DFT results

transition-state theory on ωB97M-V//r²SCAN+rVV10 gives bis(2,4-dimethylpentadienyl)ruthenium adsorbed on a full inhibitor layer of acetic acid (bound by AcOH + OH* → C2H3O2* + H2O; 3.4 per nm²), less one molecule per cell, on a-SiO₂ slab with 4.1 surface OH per nm² (1.45 nm² supercell, gas pressure 10 Pa) (remark: not checked against measurements; one patch of a glass that a learned potential made; the slab has a lower form; with estimated vibrations) a common logarithm of the fraction of sites occupied by the intact molecule at equilibrium at 250 °C, disregarding reactions of -7.7.